Calculated properties

PET-MAD (a learned potential) predicts that O hopping along Ge(for Si⁰)-Si²⁺-O at a Si(001)/SiO2 interface, model B (entry 30: Si-Si 2.37 Å, Si-O-Si 143°) has a reaction energy of the hop of 4.84 eV and a diffusion barrier of 5.04 eV.